With r2SCAN, we obtain for ZrGa2Al3 (C2/c) an enthalpy of formation of -0.28 eV atom⁻¹.

Calculations on NiRe₂O₈·4H₂O (P1̄) with r2SCAN+U+rVV10 yield an enthalpy of formation of -1.40 eV atom⁻¹.

Calculations on Ag(C₈H₆ON₄S)(PF₆) (Cm) with r2SCAN+rVV10 yield an enthalpy of formation of -0.71 eV atom⁻¹.

With r2SCAN, we obtain for Be₂V₂O₇ (C2/c) an enthalpy of formation of -2.62 eV atom⁻¹.

Calculations on Yb₃Ga₄Ge₆ (C2/m) with r2SCAN yield an enthalpy of formation of -0.46 eV atom⁻¹.

Calculations on BaSrGa2 (P4/mmm) with r2SCAN yield an enthalpy of formation of -0.38 eV atom⁻¹.

Calculations on KBeCl3 (C2/m) with r2SCAN+rVV10 yield an enthalpy of formation of -1.99 eV atom⁻¹.

Calculations on Sc₄Pd₃Sn (R3̄m) with r2SCAN yield an enthalpy of formation of -0.84 eV atom⁻¹.

Calculations on Sc₈NiGa₂ (C2/m) with r2SCAN yield an enthalpy of formation of -0.33 eV atom⁻¹.

With r2SCAN+U+rVV10, we obtain for MgV6O5F19 (P1) an enthalpy of formation of -2.86 eV atom⁻¹.

With r2SCAN, we obtain for CaLaNi₆Pd₂B₂ (P6/mmm) an enthalpy of formation of -0.48 eV atom⁻¹.

With r2SCAN, we obtain for ZrRhGa (Pnma) an enthalpy of formation of -0.87 eV atom⁻¹.